DFT results

formula	symmetry	case	functional	remark	result
polar Pca2₁ ZrO2 with cation-site Y and anion-site F fractions of 12.5% and 6.25% respectively	-	fully relaxed Zr28Y4O60F4 supercell, one special quasi-random structure	r2SCAN	not checked against measurements	B_H 199 GPa; shear modulus (Voigt–Reuss–Hill average) 97 GPa
amorphous HfO2 with 6.7 OH/nm²	-	reaction O-H* + HfCp2Cl2 → O-Hf(C5H5)Cl2* + CpH (HfCp2Cl2 = dichlorobis(cyclopentadienyl)hafnium) at a full inhibitor layer of acetic acid (bound by AcOH + OH* → C2H3O2* + H2O; 6.7 per nm²), less one molecule per cell,, 1.19 nm² of surface per supercell	r2SCAN+rVV10	not checked against measurements; a surface atom is drawn up, over an unknown barrier; from a constrained structure, not a true saddle; one patch of a glass that a learned potential made; the true top may be higher	transition-state energy relative to the separated reactants 0.74 eV; ΔE‡ (from the adsorbed state) 1.50 eV; ΔE_TS = E_TS(with inhibitor) − E_TS(without inhibitor), best site on each surface 1.44 eV
SiO2	-	recoiling O atom, α-quartz structure, bonded to 2 Si, 180-atom cell at 0 K, kicked along [-0.37 -0.63 1 -0.83], 23° from pointing at a bonded neighbour, on a line that passes 0.6 Å from the Si atom 1.5 Å ahead	r2SCAN molecular dynamics	-	max. PKA displacement (E_PKA = 32.6 eV) 2.13 angstrom; max. PKA displacement (E_PKA = 35.7 eV) 2.27 angstrom; max. PKA displacement (E_PKA = 39.1 eV) 2.47 angstrom; max. PKA displacement (E_PKA = 42.8 eV) 4.04 angstrom
isolated neutral Be–Ru diatomic system	-	state: lowest found, energy reference: free atoms	scalar-relativistic CCSD(T)	not checked against measurements	pair potential V(r) at r = 0.4 Å 725.1 eV; pair potential V(r) at r = 0.45 Å 520.7 eV; pair potential V(r) at r = 0.5 Å 383.0 eV; pair potential V(r) at r = 0.6 Å 219.5 eV; pair potential V(r) at r = 0.7 Å 130.8 eV; pair potential V(r) at r = 0.8 Å 78.28 eV
interstitial H near the interface of amorphous Al2O3 on amorphous InGaZn4O7	-	1.1 Å into the amorphous Al2O3 from interface 1, bonded to 1 O at charge +1, bonded to 1 Ga + 1 Zn at charge -1	HSE06	one site in one model	net spin magnetic moment in charge state +1 0.00 μ_B; H–O bond length, the shortest bond of the H atom, in charge state +1 0.972 angstrom; Q(H) from IAO analysis, charge state +1 0.39 e
W5Si3	I4/mcm	point defect V_W	PBEsol + transition-state theory with r2SCAN vibrations	the same calculation in r2SCAN missed its lab check on diffusion in compounds	log₁₀(D_d / cm² s⁻¹) of the defect itself at 300 °C, perpendicular to the c axis -39.3
vacuum-separated ZrO2 (001) slab containing 8 cation planes and constructed from the non-centrosymmetric orthorhombic structure (space group Pca2_1)	-	polar axis along c, uptake of 2 H2O per face per 27 Å² cell, face polarity as cut	r2SCAN+rVV10	not checked against measurements; the film left that phase as it relaxed, and what it became depends on the search; sensitive to the arrangement of H	vacuum level on the side the polarization points toward minus that on the opposite side -0.67 eV
MnCl2 (10-14) surface	-	reaction Mn* + pyridine(g) → Mn(py)* (py = pyridine) at a top Mn atom (originally bonded to 5 Cl), periodic surface cell, 1.58 nm² in area	rev-vdW-DF2//r2SCAN+rVV10	not checked against measurements	energy change on ligand uptake -1.12 eV
amorphous In-Ga-Zn-O (In:Ga:Zn = 1:4:1)	-	O atom (bonded to 1 In and 2 Ga; 2.84 Å from the defect) at an O vacancy (charge 0; the missing O was bonded to 1 In and 2 Ga; nearest metals Ga at 1.6 Å, Ga at 1.7 Å, In at 2.0 Å, Ga at 3.0 Å and Ga at 3.3 Å)	r2SCAN	such values missed their lab check; a learned potential made the glass	¹⁷O quadrupole coupling constant (C_Q) 5.49 MHz; EFG asymmetry parameter η 0.21
orthorhombic Pca2_1 ZrO2 with La and Ga on 6.25% and 6.25% of the cation sites and compensating V_O on 3.12% of the O sites	-	fully relaxed Zr28La2Ga2O62 supercell, one special quasi-random structure	r2SCAN+rVV10	the polar phase is strongly distorted	mean q_B(La) 2.15 e; mean q_B(Zr) 2.68 e; mean q_B(Ga) 2.00 e; mean q_B(O) -1.34 e
adsorbate-free Mo(110)	-	C atom (in C5H5; bonded to H and 2 C, and to Mo of the surface) of the adsorbed product of the step RuCp2 → Ru(C5H5)* + C5H5*, surface coverage 0.89 nm⁻²	RPBE ΔSCF on r2SCAN+rVV10 geometries	its lab check passed, but had no case like this; the product may have lower forms	C 1s core-electron binding energy (CEBE) from E_F on a scale anchored to one measured line 284.06 eV
a single Mo adatom at a B step (with a triangular microfacet) of Pt(111)	-	-	RPBE	the adatom is metastable, as it's lower once it enters or rearranges the surface	energy change on moving from the terrace to the foot of the step -0.877 eV